We ran the study of adsorption in HSE06+D4 (starting from r2SCAN's structures) on the (001) surface of TiNb4Mo3 [Pmmm] and found that its energy of adsorption of CO from the D4-corrected HSE06 hybrid functional is -3.72 eV.
We ran the study of adsorption in HSE06+D4 (starting from r2SCAN's structures) on the (10-14) surface of LaGdO2 [R-3m] and found that its energy of adsorption of CO from the D4-corrected HSE06 hybrid functional is -1.19 eV.
We ran the study of adsorption in HSE06+D4 (starting from r2SCAN+rVV10's structures) on the (100) surface of Sn5O6 [P21/c] (slab: large) and found that its energy of adsorption of CO from the D4-corrected HSE06 hybrid functional is -0.28 eV.
When the GaMoGe(0001) surface [#153] is calculated with the study of adsorption in HSE06+D4 (starting from r2SCAN's structures), the energy of adsorption of CO from the D4-corrected HSE06 hybrid functional is -2.38 eV.